Simulation summary

crystal	case	functional	remark	result
holmium-doped Hf$_{0.5}$Zr$_{0.5}$O$_{2}$, antipolar orthorhombic phase (Pbca), 18.8% of cation sites doped, 4.69% of oxygen sites vacant as compensation	zero stress, one Hf$_{13}$Zr$_{13}$Ho$_{6}$O$_{61}$ special quasirandom structure (SQS)	r²SCAN+rVV10	the antipolar phase is strongly distorted; a more distorted form of the stress-free antipolar phase is lower	mean Bader charge on Ho atoms 2.21 e; mean Bader charge on Hf atoms 2.72 e; mean Bader charge on Zr atoms 2.69 e; mean Bader charge on O atoms -1.37 e
Ho-doped polar orthorhombic HfO$_{2}$ (Pca2₁) with Ho on 6.25% of cation sites and charge-compensating vacancies on 1.56% of O sites	zero stress, one Hf$_{30}$Ho$_{2}$O$_{63}$ special quasirandom structure (SQS)	r²SCAN+rVV10	-	mean Bader charge on Ho atoms 2.19 e; mean Bader charge on Hf atoms 2.73 e; mean Bader charge on O atoms -1.37 e